First-principles data

amorphous In-Ga-Zn oxide (In:Ga:Zn = 2:3:1), O atom (bonded to 1 In and 2 Ga at 1.84 to 2.09 Å), defect-free, quenched sample 8 / r2SCAN (remark: such values missed their lab check; a learned potential made the glass) / ¹⁷O quadrupolar coupling constant C_Q 5.33 MHz / electric-field-gradient (EFG) asymmetry η 0.16
amorphous In-Ga-Zn oxide (In:Ga:Zn = 1:3:2), O atom (bonded to 2 Ga and 1 Zn; 3.62 Å from the defect) at interstitial H (charge +1; as a hydroxyl; nearest metals Ga at 2.3 Å, Zn at 2.4 Å, Zn at 2.5 Å, Zn at 2.7 Å and Ga at 2.9 Å) / HSE06 on r2SCAN geometries (remark: such values missed their lab check; a learned potential made the glass; includes a lasting rearrangement of the glass) / ¹⁷O quadrupolar coupling constant C_Q 5.08 MHz